| compound | space group | system | theory | result |
|---|---|---|---|---|
| (110)-oriented TiSiGe surface | F222, no. 22 | film 6.3 angstroms in thickness | optB88-vdW | electronic DOS in a window of about ±0.2 eV centered on the Fermi energy 0.493 states/eV per atom |
| CdZnSiS4 | Imma, no. 74 | - | DFT (PBE) | calculated density 3.981 g/cm^3; avg. NN distance rNN 2.379 angstrom; cell length a 7.236 angstrom; length of lattice vector b 7.294 angstrom; c 10.56 angstrom; mean Si–neighbor distance (6 nearest neighbors) 2.374 angstrom |